| crystal | system | theory | remark | Bader atomic charge q(Mo) in the electronic ground state [e] | Bader charge on core-ionised Mo, counting the hole's positive charge [e] | peak-to-peak variation of the initial-state molybdenum 3d5/2 shift among like atoms [eV] |
|---|---|---|---|---|---|---|
| pristine Mo(110) | surface Mo atom (bonded to H and 10 Mo; level with the adsorbate-free surface's top heavy atom; one of 3 alike) beside reacted trisilylamine (split into H7NSi3 (on Mo) and 2 × H (on Mo)), θ = 0.89 nm⁻² | r²SCAN on r²SCAN+rVV10 geometries | other products may be lower | 0.07 | -0.36 | 0.05 |